First-principles data

amorphous In-Ga-Zn-O (In:Ga:Zn = 2:3:1), O atom (bonded to 1 In, 2 Ga and 1 Zn; to 1 In, 1 Ga and 1 Zn without the defect; 3.61 Å from the defect) at an O vacancy holding one H (charge -1; as H on metal; the missing O was bonded to 1 In, 2 Ga and 1 Zn; nearest metals Zn at 1.6 Å, Ga at 2.0 Å, Ga at 2.1 Å, In at 2.5 Å and Ga at 2.9 Å) | HSE06 on r2SCAN geometries (remark: such values missed their lab check; a learned potential made the glass; it may ionize in a larger cell; metals trap two of the electrons, and in HSE06 such forms are almost never as stable as charge +1) | oxygen-17 quadrupolar coupling C_Q: -3.97 MHz
amorphous In-Ga-Zn-O (In:Ga:Zn = 1:4:1), O atom (bonded to 2 Ga and 1 Zn; 2.95 Å from the defect) at an O vacancy holding one H (charge +1; as H on metal; the missing O was bonded to 1 In, 1 Ga and 2 Zn; nearest metals Zn at 1.9 Å, Zn at 1.9 Å, In at 2.2 Å, Ga at 2.5 Å and Ga at 3.6 Å) | DFT (r2SCAN) (remark: such values missed their lab check; a learned potential made the glass) | oxygen-17 quadrupolar coupling C_Q: 3.79 MHz | EFG asymmetry parameter η: 0.74